DFT results

Compound, System, Method, Remark, log10 of the relative uptake rate on Cu(111) versus SiO2 at 150 °C, log10 of the relative uptake rate on Cu(111) versus SiO2 at 250 °C, log10 of the relative uptake rate on Cu(111) versus SiO2 at 350 °C
bare Cu(111) surface relative to amorphous SiO2 with 4.1 OH nm⁻², "initial uptake of (diisopropylamino)silane after the inhibitor aniline (100 Pa; a layer with a one-molecule gap in each cell wherever it stays), under 10 Pa of precursor", transition-state theory on rev-vdW-DF2//r2SCAN+rVV10 (no better than guessing on published processes), "this method missed its lab check on sticking probabilities; first steps on ideal surfaces, not a film's selectivity; one patch of a glass that a learned potential made; the reference surface relaxed to a lower form; the slab has a lower form; this approach missed its lab check on selectivity; uptake on Cu(111) is rough", 0.1, 1.0, 1.9